## rubidium strontium osmium oxide (RbSr2OsO5) [No. 71]
hybrid DFT (HSE06) results
calculated band gap: 2.6 eV